Computed values

PBE predicts that Mn3FeGe4 in R3 (at 2 GPa) has an atomic volume of 13 Å³/atom.
PET-OMat-S (machine-learned potential) predicts that FePb2 in #136 has a bulk modulus K of 75 GPa.